DFT results

1. SrF₂ (Pnma, no. 62), substitutional oxygen impurity at the fluorine site (3-fold site), substituted fraction x = 1/16: AM05 net spin moment of the cell 1 μB, largest spin moment on one atom 0.856 μB
2. Li2TaNbO6 (R-3), W substituting for Nb, 1 in 4: revTPSS (remark: doubtful) net spin moment of the cell 0.260 μB, largest spin moment on one atom 0.057 μB
3. ordered InSb₀.₂₅P₀.₇₅ (P4̄3m, no. 215), neutral indium vacancy, calculated in a cell of 32 atoms: DFT (PBEsol) (remark: doubtful) net spin moment of the cell 0.464 μB, largest spin moment on one atom 0.031 μB
4. B1 RbBr, neutral rubidium vacancy, calculated in a cell of 32 atoms: DFT (PBE) (remark: doubtful) net spin moment of the cell 0.992 μB